Simulation summary

GLLB-SC predicts that NO₂Tl (No. 152) (+1.2% biaxial strain in the (0001) plane) has a theoretical VBM–CBM gap of 3.51 eV.

MACE-MPA-0 (machine-learned potential) predicts that RhCoCdAl (F-43m) (remark: without LO-TO splitting) has a highest phonon wavenumber at q = 0 (without LO–TO splitting) of 247 cm-1.

rev-vdW-DF2 gives In₂Te₃ (No. 42) an average DOS within approximately ±0.2 eV of the Fermi level of 0.401 states/eV per atom.

rev-vdW-DF2 predicts that Hf2Pt3S5Se5 (P3m1) has a ΔHf of -0.86 eV/atom.

TM gives Co₄Fe₃Ge (No. 123) an average DOS within approximately ±0.2 eV of the Fermi level of 0.621 states/eV per atom, a degree of spin polarisation around EF of -45.13 % and a maximum spin magnetic moment on a single atom of 2.850 Bohr magnetons.

HSEsol+SOC gives Co₂MoSi₃Ti₃ (No. 38) (+1% biaxial strain in the (001) plane) a theoretical VBM–CBM gap of 0.00 eV.

DFT (PBEsol) gives La₂O₇Si₂ (No. 12) an average distance from the La site to its 6 nearest neighbors of 2.409 angstrom.

DFT (LDA) predicts that ordered HfFeIrAl₀.₅Ga₀.₅ (No. 115) (remark: doubtful: it includes the strain energy of another functional's geometry) has a ΔHf of -0.69 eV/atom.

SevenNet-0 (machine-learned potential) predicts that EuGa₂Mg₅ (No. 71) has a bulk modulus B of 35 GPa.

DFT (r2SCAN) gives Sb2AsTe (C2/m) (+4.5% shear strain between [010] and [100]) a ⟨dNN⟩ of 2.953 angstrom, a shortest As nearest-neighbour distance of 2.886 angstrom and a maximum distance from As to its first-shell neighbors of 3.074 angstrom.

HISS gives Mn₂Ni₄PdPt (No. 47) (+2.25% biaxial strain in the (001) plane) a magnetic moment of 1.62 μB per atom.

rev-vdW-DF2 gives C₁₂H₁₂Cl₄N₂Pd (No. 2) (remark: doubtful: it includes the strain energy of another functional's geometry) a ΔHf of -0.19 eV/atom.

DFT (PBEsol) predicts that HgCd3S3Te (P3m1) (on the lattice of HgMg3S3Te) has a bulk modulus B of 70 GPa.

DFT (PBEsol) gives CdSnTe₄Zn₂ (No. 82) (-0.75% biaxial strain in the (001) plane) an atomic volume of 33.1 Å³ per atom.

DFT (r2SCAN) gives Fe₅Ge₂ (No. 12) (no spin) an atomic volume of 11.0 Å³ per atom.

rVV10 gives FePd₂Zn (No. 139) (spins parallel) an average DOS within approximately ±0.4 eV of the Fermi level of 0.783 states/eV per atom, a degree of spin polarisation around EF of -70.73 % and a maximum spin magnetic moment on a single atom of 3.100 Bohr magnetons.